{"formula": "Cu", "sg": "Fm3̄m", "case": "decohesion at a (111) layer of calcium atoms substituting for copper, 4.52 Ca atoms/nm² (1 per 4 primitive surface cells), charge-neutral supercell, cleaved between atomic layers 2.06 Å apart", "xc": "RPBE on rescaled r2SCAN geometries", "remark": "the same calculation in r2SCAN missed its lab check", "change in relaxed work of separation per Ca atom (bulk-to-surface segregation energy, negative if embrittling) [eV]": -2.16, "relative change in relaxed work of separation with respect to the pure crystal [%]": -66.6}
{"formula": "Ru", "sg": "P6₃/mmc", "case": "decohesion at a (0001) layer of calcium atoms substituting for ruthenium, 3.95 Ca atoms/nm² (1 per 4 primitive surface cells), charge-neutral supercell, cleaved between atomic layers 2.13 Å apart", "xc": "DFT (r2SCAN)", "remark": "this method missed its lab check", "change in relaxed work of separation per Ca atom (bulk-to-surface segregation energy, negative if embrittling) [eV]": -3.59, "relative change in relaxed work of separation with respect to the pure crystal [%]": -39.6}